First-principles data

## GaB4As5(100) surface (#44), t_film = 3.5 Å
LAK results
IP: 5.63 eV

## In3Al2N5 (R-3m), neutral N vacancy (site 3 of 3), 40-atom cell, from the pure elements
r²SCAN results
E_f: 3.17 eV

## Sc2PdAg (#225), neutral Pd vacancy, 32-atom supercell
PBEsol+DMFT results
maximum PM-phase persistent d-shell moment: 0.007 Bohr magnetons
maximum instantaneous local moment of a d shell: 0.743 Bohr magnetons

## ScIn3Ti2Zn2N2 (#69)
PET-OMat-S (machine-learned potential) results
ΔEf: -0.20 eV atom⁻¹

## molybdenum hemicarbide(10-10) surface (#162), t_film = 18.0 Å
HISS results
workfunction: 4.58 eV
observed: Mo2C (phase not stated): work function 4.74 eV

## BaPd4B (#62), neutral B vacancy, 24-atom supercell
MGGAC results
electronic density of states near the Fermi level (within about 0.4 eV): 0.306 states/eV per atom

## KAgC2(110) surface (#123), t_film = 14.9 Å
r²SCAN results
EA: 2.72 eV

## tin(II) selenide(110) surface (#139), t_film = 12.1 Å
PET-OMat-S (machine-learned potential) results
γ_surf: 0.11 J/m^2